gaseous SnH2(py)⁺, doublet, cation of: dihydrido(pyridine)tin
functional: ωB97X-D3(BJ)
zero-point energy: 2.853 eV

gaseous Ge(allyl)Me3⁺, doublet, cation of: (allyl)trimethylgermane
functional: ωB97X-D3(BJ)
zero-point energy: 4.911 eV

gaseous Se(SiMe3)F⁻, doublet, rearranged, anion of: fluoro(trimethylsilyl)selenium
functional: ωB97X-D3(BJ)
zero-point energy: 3.076 eV

gaseous InH2Me⁺, doublet, cation of: dihydrido(methyl)indium
functional: ωB97X-D3(BJ)
zero-point energy: 1.241 eV
lowest harmonic wavenumber: 20 cm-1
highest harmonic wavenumber: 3269 cm-1

gaseous AlCl2(NH3), name: amminedichloroaluminium
functional: ωB97X-D3(BJ)
zero-point energy: 1.149 eV
lowest harmonic wavenumber: 96 cm-1
highest harmonic wavenumber: 3607 cm-1

gaseous Fe(CO)4, name: tetracarbonyliron
functional: ωB97X-D3(BJ)
remark: a ground state's spin is unsure
zero-point energy: 0.876 eV

gaseous Ni(OMe)2⁺, quartet, cation of: dimethoxonickel
functional: ωB97X-D3(BJ)
remark: a ground state's spin is unsure
zero-point energy: 2.186 eV

gaseous GaH(NMe2)2⁻, doublet, anion of: bis(dimethylamido)hydridogallium
functional: ωB97X-D3(BJ)
remark: the ion is at best metastable
zero-point energy: 4.563 eV

gaseous SnH3(tBu)⁺, doublet, cation of: (tert-butyl)trihydridotin
functional: ωB97X-D3(BJ)
zero-point energy: 3.824 eV

gaseous MgH, name: magnesium monohydride
functional: ωB97X-D3(BJ)
zero-point energy: 0.094 eV
harmonic wavenumber: 1514 cm-1

gaseous PMe2, name: dimethylphosphorus
functional: ωB97X-D3(BJ)
zero-point energy: 2.019 eV

gaseous BCl⁺, doublet, cation of: boron monochloride
functional: ωB97X-D3(BJ)
zero-point energy: 0.072 eV
harmonic wavenumber: 1163 cm-1

gaseous LaMe⁻, doublet, anion of: methyllanthanum
functional: ωB97X-D3(BJ)
zero-point energy: 0.847 eV
lowest harmonic wavenumber: 163 cm-1
highest harmonic wavenumber: 3048 cm-1

gaseous Mg(CF3)Cl⁺, doublet, cation of: chloro(trifluoromethyl)magnesium
functional: ωB97X-D3(BJ)
zero-point energy: 0.402 eV
lowest harmonic wavenumber: 18 cm-1
highest harmonic wavenumber: 1360 cm-1

gaseous SnFI⁺, doublet, cation of: fluoroiodotin
functional: ωB97X-D3(BJ)
zero-point energy: 0.053 eV

gaseous ZrCp(OH), name: (cyclopentadienyl)(hydroxo)zirconium
functional: ωB97X-D3(BJ)
zero-point energy: 2.621 eV

gaseous GeMe(OMe)3⁺, doublet, cation of: trimethoxy(methyl)germane
functional: ωB97X-D3(BJ)
zero-point energy: 4.388 eV

gaseous MnOBr2⁺, quintet, rearranged, cation of: dibromooxomanganese
functional: ωB97X-D3(BJ)
zero-point energy: 0.121 eV

gaseous RhCl(CO), name: carbonylchlororhodium
functional: ωB97X-D3(BJ)
remark: a ground state's spin is unsure
zero-point energy: 0.243 eV
lowest harmonic wavenumber: 63 cm-1
highest harmonic wavenumber: 2191 cm-1

gaseous Mo(CO)3(PMe3)⁺, doublet, cation of: tricarbonyl(trimethylphosphine)molybdenum
functional: ωB97X-D3(BJ)
zero-point energy: 3.817 eV

gaseous SiHFClBr⁺, doublet, cation of: bromochlorofluorosilane
functional: ωB97X-D3(BJ)
zero-point energy: 0.395 eV
lowest harmonic wavenumber: 139 cm-1
highest harmonic wavenumber: 2398 cm-1

gaseous SiH(NH2)3, name: triaminosilane
functional: ωB97X-D3(BJ)
zero-point energy: 2.405 eV

gaseous WO2(OiPr)2, name: diisopropoxodioxotungsten
functional: ωB97X-D3(BJ)
zero-point energy: 5.574 eV

gaseous Si(nBu)Cl2, name: butyldichlorosilicon
functional: ωB97X-D3(BJ)
zero-point energy: 3.459 eV